{"formula": "Cr6Rh5Pt", "sg": "Immm, No. 71", "xc": "DFT-LDA", "mean density of states in a window of roughly ±0.4 eV centred on EF [states/eV per atom]": 1.124}
{"formula": "Y5Ir2", "sg": "P-1", "xc": "HSE06 hybrid DFT", "mean density of states in a window of roughly ±0.4 eV centred on EF [states/eV per atom]": 0.759}
{"formula": "Ca2ZrSnP4", "sg": "P2/m", "xc": "r2SCAN meta-GGA", "mean density of states in a window of roughly ±0.4 eV centred on EF [states/eV per atom]": 0.229}
{"formula": "BaSrMgTaO6", "sg": "F-43m", "case": "neutral O vacancy, 40-atom cell", "xc": "r2SCAN meta-GGA", "mean density of states in a window of roughly ±0.4 eV centred on EF [states/eV per atom]": 0.540}
{"formula": "ScNi6Ge4", "sg": "P-6m2, No. 187", "case": "Ga_{Ge} (9-fold site), substitution level 1/12", "xc": "r2SCAN meta-GGA", "mean density of states in a window of roughly ±0.4 eV centred on EF [states/eV per atom]": 0.482}
{"formula": "Ti3Ga5", "sg": "Pmmm, No. 47", "xc": "HSE06 hybrid DFT", "mean density of states in a window of roughly ±0.4 eV centred on EF [states/eV per atom]": 0.357}
{"formula": "Y6AuSe5", "sg": "C2/m", "xc": "vdW-DF-C09", "mean density of states in a window of roughly ±0.4 eV centred on EF [states/eV per atom]": 0.396}
{"formula": "PtPd4Cu3", "sg": "Pmma, No. 51", "case": "Vac_{Pt}^{0}, 32-site supercell", "xc": "r²SCAN+SOC", "mean density of states in a window of roughly ±0.4 eV centred on EF [states/eV per atom]": 0.876}
{"formula": "Si4CGe3", "sg": "Pmm2", "case": "Pb substituting for Si (site 8 of 8), 12.5% Pb", "xc": "PBEsol+D3(BJ)", "mean density of states in a window of roughly ±0.4 eV centred on EF [states/eV per atom]": 0.136}
{"formula": "Li2BaCd2SiGe", "sg": "C2/m, No. 12", "xc": "OFR2", "mean density of states in a window of roughly ±0.4 eV centred on EF [states/eV per atom]": 0.244}
{"formula": "Nb2MoWS6Se2", "sg": "P1, No. 1", "xc": "vdW-DF", "mean density of states in a window of roughly ±0.4 eV centred on EF [states/eV per atom]": 0.484}
{"formula": "RuPtGa2", "sg": "P4/mmm, No. 123", "case": "Vac_{Pt}^{0}, 32-site supercell", "xc": "DFT-LDA", "mean density of states in a window of roughly ±0.4 eV centred on EF [states/eV per atom]": 0.350}